{"formula": "Star-of-David 1T-TaSe2", "sg": "P-1", "xc": "r2SCAN+rVV10", "avg. Bader charge (Ta) [e]": 1.66, "avg. Bader charge (Se) [e]": -0.83}
{"formula": "MgZnTe2", "sg": "P-4m2", "xc": "r2SCAN with spin–orbit coupling", "Δ_SO [eV]": 0.84, "magnitude of the valence-band spin splitting [meV]": 0.00, "conduction-band spin splitting Δ_c [meV]": 0.00, "SOC-induced spin-splitting parameter α (conduction band) [eV Å]": 0.10}
{"formula": "cubic CrRh3Se4", "sg": "P-43m", "xc": "r2SCAN", "selenium electric field gradient (V_zz) [×10²¹ V/m²]": -14.6, "η_Q(Se)": 0.01}
{"formula": "monoclinic K2MoH7", "sg": "C2/c", "xc": "HSE06", "largest unsigned sphere-projected magnetic moment among molybdenum sites [μ_B]": 0.48}
{"formula": "tetragonal Pd4Pt4Bi", "sg": "I4/mmm", "xc": "r2SCAN", "hyperbolic bandwidth [eV]": 0.00, "⟨ε_2^inter⟩ (800–2500 nm)": 63}
{"formula": "tetragonal Sr2LaRh4Sn3", "sg": "P-4m2", "xc": "r2SCAN", "electronic density of states at the Fermi level N(E_F) [per eV per atom]": 0.48}
{"formula": "tetragonal Nb5Ge3", "sg": "I4/mcm", "xc": "r2SCAN", "R at λ = 450 nm [%]": 48, "R at λ = 550 nm [%]": 49, "R at λ = 633 nm [%]": 53, "R at λ = 650 nm [%]": 53}
{"formula": "monoclinic C8H9N3", "sg": "P2_1/c", "xc": "r2SCAN+rVV10", "E_form [eV/atom]": -0.06}
{"formula": "orthorhombic Li3At2Cl", "sg": "Imm2", "xc": "HSE06", "theoretical minimum direct energy gap [eV]": 4.09, "theoretical band gap with SOC [eV]": 3.33, "theoretical E_g^dir (with SOC) [eV]": 3.33}
{"formula": "tetragonal Sc2AuSn", "sg": "I4/mmm", "xc": "r2SCAN", "⟨V_Bader⟩(Sc) [Å^3]": 12.1, "⟨V_Bader⟩(Au) [Å^3]": 29.5, "⟨V_Bader⟩(Sn) [Å^3]": 28.6}
{"formula": "ZnMnSnO4", "sg": "P4122", "xc": "r2SCAN+U", "Mn-site μ_spin magnitude (incl. SOC) [μ_B]": 4.22}
{"formula": "orthorhombic YFeB2", "sg": "Pnma", "xc": "r2SCAN", "remark": "metallic, and in good metals electrons carry most of the heat", "B/G ratio": 1.19, "v_l [km/s]": 6.98, "transverse acoustic velocity [km/s]": 4.40, "average elastic wave velocity v_m [km/s]": 4.84, "Debye temperature T_D [K]": 632, "minimum lattice thermal conductivity [W m⁻¹ K⁻¹]": 1.7}
{"formula": "tetragonal CuMgO2", "sg": "I4_1/amd", "xc": "r2SCAN", "B/G ratio": 1.77, "v_l [km/s]": 7.28, "transverse acoustic velocity [km/s]": 4.13, "average elastic wave velocity v_m [km/s]": 4.60, "Debye temperature T_D [K]": 641, "minimum lattice thermal conductivity [W m⁻¹ K⁻¹]": 1.9}
{"formula": "C10H6Cl6CuN2", "sg": "C2/c", "xc": "r2SCAN+rVV10", "conduction-band density-of-states effective mass [m_0]": 13, "CB effective density of states at room temperature [cm^-3]": 1.1e+21, "separation between the lowest conduction band and the next one of the same spin [eV]": 0.00, "hole effective mass m_h* [m_0]": 10, "DOS effective mass m*_DOS (holes) [m_0]": 7.5, "N_v at room temperature [cm^-3]": 5.2e+20}
{"formula": "YZn2In", "sg": "Pmma", "xc": "r2SCAN", "number of 4d electrons per yttrium atom in filled states": 2.5, "yttrium 4d band centre (filled states only, Fermi level at zero) [eV]": -2.30, "number of 3d electrons per zinc atom in filled states": 10, "zinc 3d band centre (filled states only, Fermi level at zero) [eV]": -7.99, "number of 5s electrons per indium atom in filled states": 1.3, "indium 5s band centre (filled states only, Fermi level at zero) [eV]": -6.11}
{"formula": "triclinic C22H28Cd2Cl2N4O6", "sg": "P-1", "xc": "r2SCAN+rVV10", "conduction-band effective mass [m_0]": 2.10}
{"formula": "cubic MgHfPdAg", "sg": "F-43m", "xc": "r2SCAN", "nearest-neighbour bond length d(Hf–Ag) [Å]": 2.85, "nearest-neighbour bond length d(Hf–Pd) [Å]": 2.85, "nearest-neighbour bond length d(Mg–Pd) [Å]": 2.85}
{"formula": "tetragonal Cs2KNbTe4", "sg": "I-42m", "xc": "HSE06", "theoretical energy gap [eV]": 1.81}
{"formula": "C30H18CuN2O8Re2S10", "sg": "P-1", "xc": "r2SCAN+rVV10", "net spin magnetic moment including spin–orbit interaction [μB per formula unit]": 0.99}
{"formula": "triclinic KSb2Se4", "sg": "P-1", "xc": "r2SCAN+rVV10", "avg. Bader charge (K) [e]": 0.83, "avg. Bader charge (Sb) [e]": 0.95, "avg. Bader charge (Se) [e]": -0.68}
{"formula": "tetragonal GdVO4", "sg": "P4/nbm", "xc": "r2SCAN", "conduction-band density-of-states effective mass [m_0]": 1.4, "CB effective density of states at room temperature [cm^-3]": 4.3e+19, "separation between the lowest conduction band and the next one of the same spin [eV]": 0.18, "hole effective mass m_h* [m_0]": 3.8, "DOS effective mass m*_DOS (holes) [m_0]": 8.6, "N_v at room temperature [cm^-3]": 6.3e+20}
{"formula": "trigonal Na2BaMg(PO4)2", "sg": "P-3", "xc": "HSE06", "theoretical energy gap [eV]": 7.09}
{"formula": "rhombohedral K2SrCdI6", "sg": "R3", "xc": "r2SCAN+rVV10", "energy above hull (E_hull) [meV atom⁻¹]": 55, "energy of cohesion [eV/atom]": 2.81, "mass per unit volume [g/cm³]": 4.02, "formation energy with SOC [eV/atom]": -1.409}
{"formula": "Cs2AuTaS4", "sg": "Fddd", "xc": "r2SCAN+rVV10 shifted to the HSE06 gap", "refractive index for 589 nm light polarised parallel to the a-axis": 2.40, "refractive index at 589 nm for light polarized along b": 2.23, "index of refraction along c at a wavelength of 589 nm": 2.20}